Computed values

crystal  case  theory  remark  result
N vacancy close to the Al$_{0.25}$Ga$_{0.75}$N(0001)/Al$_2$O$_3$ interface  1.5 Å into the Al0.25Ga0.75N from interface 1, the Ga face, (0001), of Al0.25Ga0.75N against Al2O3, at a site bonded to 1 Al + 3 Ga  HSE06 hybrid DFT  one site in one model; the defect moves or rebonds away from this site; not converged with the cell's size; this method missed its lab check  Fermi level position above the Al$_{0.25}$Ga$_{0.75}$N VBM where the stable charge state changes between +3 and +1 1.62 eV; depth of the (+3/+1) level below the Al$_{0.25}$Ga$_{0.75}$N conduction band minimum 2.10 eV; defect level (+3/+1) above E$_V$ of a-Al$_2$O$_3$ 1.84 eV; trap depth below the conduction band of amorphous Al$_2$O$_3$, +3/+1 transition 3.60 eV
CF3OCHF⁺ formation from gas-phase CF3OCHF2 (e⁻ + CF3OCHF2 → CF3OCHF⁺ + F + 2e⁻)  parent molecule: difluoromethyl trifluoromethyl ether  PBE0-D3(BJ)//ωB97X-D3(BJ)  -  thermodynamic threshold energy at 0 K 13.07 eV
an isolated pair of neutral O and Mo atoms  lowest electronic state found, head-on collision, by centre-of-mass energy  scalar-relativistic LDA  not checked against measurements  r$_{min}$ at 1000 eV 0.436 angstrom; r$_{min}$ at 3000 eV 0.285 angstrom
Si(110) surface with its remaining dangling bonds terminated by H  reaction GeH3* + H* → GeH2* + H2(g) (elimination from an adsorbed fragment; the group's H leaves with the other site's H) at two bonded surface atoms (Ge-GeH3 and Ge-H), 1.25 nm² cell  HSE06-D3(BJ)//r2SCAN+rVV10 with a CCSD(T) cluster correction  not checked against measurements; the path's product lies well above the lowest  ΔE$_{rxn}$ (separated products) 2.05 eV; E$_{rxn}$, adsorbed final state, no desorption 1.98 eV; desorption energy of the gas-phase product 0.07 eV